DFT results

HSE06@PBE predicts that SnPbCd2Zn4Te8 (Pm) has a calculated band-gap energy of 1.35 eV.
PBEsol gives lithium fluoride (LiF) (uniaxially strained by -0.5% along [001]) an energy difference ΔE with respect to the unstrained lattice of 0.072 meV atom⁻¹ and a σ (uniaxial, tension positive) of -0.553 GPa.